Calculations on the point defect $\mathrm{As_{Se}}$ in TiSnS$_{3}$Se (#156) (1 in 4) with PBE0 (remark: doubtful: the step to a band edge, which was taken from another method's bands, may not hold here) yield a calculated energy of the lowest unoccupied state relative to the highest occupied state of 0.000 eV.

With DFT (PBE), we obtain for the (1 1 0) surface of rutile magnesium fluoride (#136) (16.4 Å film) (remark: doubtful: it includes the strain energy of another functional's geometry) a surface energy γ of 0.60 J/m².

With PET-OMat-S (machine-learned potential), we obtain for the (11-20) surface of In$_{5}$NP$_{2}$As$_{2}$ (#160) (6.2 Å film) a surface energy γ of 0.47 J/m².

Calculations on the (1 0 1) surface of Co$_{2}$NiSi$_{6}$ (#139) (7.4 Å film) with DFT (PBEsol) yield a work function φ of 4.86 eV.

Calculations on the neutral point defect $\mathrm{V_{Bi}}$ in bismuth oxyselenide (#139) (25-atom cell) with DFT (PBE) yield a calculated widest gap in the density of states around E$_{F}$ of 1.250 eV and a calculated energy of the lowest unoccupied state relative to the highest occupied state of 0.000 eV.

With DFT (PBE), we obtain for the (0001) surface of beta-germanium nitride (#176) (4.7 Å film) an ionization energy of 6.10 eV.

With PW91, we obtain for the (0 0 1) surface of anosovite-type tantalum(V) nitride (20.7 Å film) a calculated VBM–CBM gap of 1.16 eV.

Calculations on a neutral Re vacancy in Li2IrReO6 (R-3) (40-atom cell, from the pure elements) with DFT (PBE) (remark: doubtful) yield a defect formation enthalpy ΔH$_{f}$ of 6.89 eV.